Computed values

Compound  Symmetry  Case  Functional  Remark  Result
reaction 31 NiCp2(g) + 6 Si2Cl6(g) + 49 H2(g) → Ni31Si12(s) + 62 CpH(g) + 36 HCl(g)  -  -  CCSD(T) with measured sublimation enthalpies and rev-vdW-DF2's formation energy of the solid  -  ΔH_298K for the reaction -0.39 eV
amorphous Al$_{2}$O$_{3}$ with 7.2 OH/nm²  -  reaction [C6H5S]* + Mo(CO)6 → [C6H5S]Mo(CO)5* + CO at a full inhibitor layer of benzenethiol (bound by PhSH + OH* → C6H5S* + H2O; 2.7 per nm²), surface cell area 1.11 nm²  optB88-vdW//r²SCAN+rVV10  not checked against measurements; one patch of a glass that a learned potential made; the slab has a lower form  energy change of reaction from isolated reactants to adsorbed products -0.46 eV; reaction energy between isolated reactants and isolated products -0.19 eV
the aqueous oxidation of the Ge-Ge bond of Ge(GeH3)F2-GeH3 (a cluster model of germanium) by H2O2  -  3 further explicit waters, etchant at 1 mol/L, multistep oxidation  ωB97M-V/C-PCM//B3LYP-D4  this method missed its lab check; the change with temperature is unreliable; ωB97M-V's barriers for Ge and SiGe are far above those from measured etch rates  log10 k (Eyring, per bond, k in s⁻¹, 80 °C, 1 M etchant) -6.8
amorphous In-Ga-Zn-O (In:Ga:Zn = 5:1:3)  -  O atom (neighbours Zn at 1.98 Å (which has 4 O), In at 2.18 Å (5 O), In at 2.23 Å (6 O), In at 2.29 Å (5 O); 2.73 Å from the defect) at an O vacancy holding one H (charge 0; as H on metal; the missing O was bonded to 2 In, 1 Ga and 1 Zn; nearest metals In at 2.0 Å, In at 2.0 Å, In at 2.6 Å, In at 3.3 Å and Ga at 3.5 Å)  LAK on r²SCAN geometries  a learned potential made the glass; the structure isn't a minimum in HSE06; it may ionize in a larger cell; this form is never the stable one in HSE06  site-projected s spin magnetisation (PAW sphere) 0.011 electrons; p-electron spin moment of the atom within its PAW sphere 0.056 electrons
the gas-phase dissociative ionization e⁻ + ZnMe(iBu) → Zn(iBu)⁺ + CH3 + 2 e⁻  -  -  PBE0-D3(BJ)//ωB97X-D3(BJ)  not checked against measurements  thermochemical threshold at 0 K 9.72 eV
hydroxylated monoclinic HfO$_{2}$(-111) surface (2.3 terminal OH/nm², 2.3 bridging OH/nm²)  -  F atom (bonded to C, and to Hf of the surface; one of 2 alike) of intact adsorbed octafluorocyclobutane, areal coverage of 0.76 per square nanometer  r²SCAN ΔSCF on r²SCAN+rVV10 geometries  its lab check passed, but had no case like this  F 1s core-level binding energy (CLBE, from the surface's pre-adsorption vacuum level, aligned to one measured peak) 694.07 eV
Rh (rhodium)  Fm-3m  (7 -1 1)-oriented surface, miscut from (100), without reconstruction  LDA on rescaled PBEsol geometries  not checked against measurements  work function 5.33 eV
diamond cubic Si  Fd-3m  interstitial Nb, charge +1, spin 1, about C3v symmetry, nucleus: Si with 4 Si at 2.35 to 2.36 Å, 4.52 Å from the atom with the most spin, mean of 3 alike  HSE06  sensitive to the k-mesh; the isotropic part lacks core polarization  ²⁹Si HFC A$_{xx}$ (principal value of smallest magnitude) 4.29 MHz; intermediate-magnitude principal value of the ²⁹Si hyperfine tensor 4.47 MHz; largest-magnitude principal value of the ²⁹Si hyperfine tensor 5.23 MHz
amorphous SiO$_{2}$ with 4.1 OH/nm²  -  reaction O-H* + Hf(NMe2)4 → O-Hf(NMe2)3* + HNMe2 (Hf(NMe2)4 = tetrakis(dimethylamido)hafnium) at a full inhibitor layer of 1,3-dimethylimidazol-2-ylidene (bound by IMe + H* → C5H9N2*; 0.7 per nm²), 1.45 nm² periodic slab, gas held at 10 Pa  transition-state theory on optB88-vdW//r²SCAN+rVV10  not checked against measurements; from a constrained structure, not a true saddle; one patch of a glass that a learned potential made; the slab has a lower form; with estimated vibrations  log10(net TOF / s⁻¹) at 150 °C, without competing reactions 4.1; log10(net TOF / s⁻¹) at 250 °C, without competing reactions 2.8; log10(net TOF / s⁻¹) at 350 °C, without competing reactions 1.6
NBN adsorbate on Ir(111)  -  -  r²SCAN+rVV10//rev-vdW-DF2  the same calculation in rev-vdW-DF2 missed its lab check  ΔE$_{f}$ (vs. NH$_{3}$(g), BH$_{3}$(g), H$_{2}$(g)) 0.52 eV
SiCl$_{4}$ adsorption complex on hydroxylated m-ZrO$_{2}$(-111) (2.3 terminal OH/nm², 2.3 bridging OH/nm², 2.3 H$_{2}$O/nm²)  -  coverage 0.75 per nm², reacted: split into SiCl3 (on O) and Cl (on Zr), 1 Si-Cl bond opened  rev-vdW-DF2//r²SCAN+rVV10  not checked against measurements; other products may be lower  reactive adsorption energy E$_{ads}$ vs. gas-phase adsorbate (more negative = stronger binding) -2.00 eV
perovskite SrTiO$_{3}$ with 1 La and 1 Na both substituting for Sr per 8 formula units  -  most stable configuration found, fully relaxed cell, C2 symmetry  r²SCAN+rVV10  not checked against measurements  mean bond distance around Ti 1.950 Å; d$_{min}$ of Ti bonds 1.900 Å; ECoN(Ti) 6; largest Ti displacement magnitude u$_{max}$ from ideal positions 0.07 Å; largest O displacement magnitude u$_{max}$ from ideal positions 0.23 Å
attack of aqueous HF, accompanied by HCl, that breaks the Si–Si bond of the Si cluster model SiH$_{2}$(SiH$_{3}$)-SiH$_{3}$  -  3 more waters included explicitly, 1 mol dm⁻³ etchant with its components already associated, proceeds directly with no adduct  DLPNO-CCSD(T)/CBS//B3LYP-D4 plus ωB97M-V/SMD solvation  this method missed its lab check  Δ‡G at 25 °C (greatest increase from the reactants or any preceding local minimum) 143.9 kJ mol⁻¹; log10 of the per-bond transition state theory rate in s⁻¹ at 25 °C with 1 M preformed etchant complex -12.4
parallel bilayer of boron phosphide on MoS2 midway between AbA Bc and AbA Ca stacking  -  stacking order: bottom → top, anions: uppercase, in-plane lattices: strained to match  r²SCAN+rVV10  not checked against measurements  energy relative to AbA Bc stacking 23.97 meV per unit cell; vdW gap d$_{vdW}$ (atomic plane to atomic plane) 3.528 Å; electrostatic potential of the top vacuum region relative to the bottom one 176.6 mV
amorphous In-Ga-Zn-O (In:Ga:Zn = 2:1:1)  -  H atom (neighbours Ga at 1.90 Å (which has 5 O); nearest O at 2.36 and 2.55 Å) with the most spin in its sphere at interstitial H (charge 0; as H on metal; nearest metals Ga at 1.9 Å, Zn at 2.6 Å, Ga at 2.7 Å, Ga at 2.8 Å and In at 2.9 Å)  LAK on r²SCAN geometries  a learned potential made the glass; this form is never the stable one in HSE06  site-projected s spin magnetisation (PAW sphere) 0.292 electrons
bare MgO(100)  -  reaction MgCl2(NH3)* + 2 H* (on O) → Mg vacancy holding 2 H + MgCl2(NH3)(g) at a top Mg atom (originally bonded to 5 O), 1.41 nm² cell  ωB97M-V//r²SCAN+rVV10  not checked against measurements; a state may be metastable  energy required for desorption of the etch product 2.91 eV
gas-phase reaction Si(vinyl)4 → Si(vinyl)3 + vinyl  -  -  PBE0-D3(BJ)  -  R(Si-C_LG) in the reactant, LG = leaving group 1.867 Å; Σ(Wiberg-Mayer bond orders) to the leaving ligand 0.87; relaxed force constant of the bond that breaks 291 N/m; Bader charge of the leaving ligand in the reactant -0.71 e; electronic bond dissociation energy without fragment relaxation 423 kJ mol⁻¹
amorphous InGaZnO4  -  Zn atom (neighbours O at 1.90, 1.96, 2.02 and 2.14 Å; nearest metal In at 2.82 Å; 1.96 Å from the defect) at an O vacancy (charge +2; the missing O was bonded to 1 In and 3 Zn; nearest metals Zn at 2.0 Å, In at 2.2 Å, Zn at 2.4 Å, Zn at 2.7 Å and Zn at 3.3 Å)  LAK on r²SCAN geometries  such values missed their lab check; a learned potential made the glass; includes a lasting rearrangement of the glass  ⁶⁷Zn quadrupolar coupling constant C_Q -22.2 MHz; quadrupolar asymmetry parameter η$_{Q}$ 0.81
aluminum and tantalum co-doped Hf$_{0.5}$Zr$_{0.5}$O$_{2}$, monoclinic P21/c polymorph, 6.25% and 6.25% of cation sites respectively  -  stress-free, Hf$_{14}$Zr$_{14}$Al$_{2}$Ta$_{2}$O$_{64}$ SQS supercell, one configuration  r²SCAN  not checked against measurements  ε$_{∞}$ (mean) 4.68
the gas-phase dissociative ionization e⁻ + WF5(OSiMe3) → WF4(OSiMe3)⁺ + F + 2 e⁻  -  -  r²SCAN-D4//ωB97X-D3(BJ)  not checked against measurements  thermochemical threshold at 0 K 12.40 eV
organosilicate glass (SiCOH) with one methyl group to each Si (modelled as Si22C22O33H66)  -  reaction Si-O + H2 → Si-H + H-O of one molecule with one Si-O bond, at one 1.64 Å bond picked for a low transition state, with the attacked Si bonded to 2 O and 2 C, and the leaving O to 2 Si at an angle of 137° to the bond  transition-state theory on r²SCAN+rVV10  not checked against measurements; the glass is a bond-switching model; no tunnelling or back reaction  base-10 logarithm of the ZPE-inclusive rate prefactor in s⁻¹ at 900 °C 10.6
fourth intermediate in the aqueous oxidation of the Ge-Si bond of Ge(OH)3-SiH3 (a cluster model of SiGe) by HO2⁻  -  3 further explicit waters, etchant at 1 mol/L, multistep oxidation; at this point: with the bond broken and nothing in its place  B3LYP-D4/C-PCM  -  Ge–Si(leaving group) distance 4.962 Å
O-site vacancy in amorphous quaternary In–Ga–Zn–O, In:Ga:Zn = 10:1:1  -  realization no. 4 of the 177-atom cell, electron chemical potential at the CBM, atomic reference ½O$_{2}$  HISS  a learned potential made the glass; not checked against measurements  formation energy of the energetically most favourable site, charge +2 2.02 eV
Ni + Xe system (two neutral atoms in free space)  -  lowest-energy spin-unrestricted solution found  scalar-relativistic r²SCAN  -  ⟨S^2⟩ at 0.7 Å separation 0.23; ⟨S^2⟩ at 0.8 Å separation 0.00; ⟨S^2⟩ at 0.9 Å separation 0.00; ⟨S^2⟩ at 1 Å separation 0.00; ⟨S^2⟩ at 1.1 Å separation 0.00; ⟨S^2⟩ at 1.2 Å separation 0.00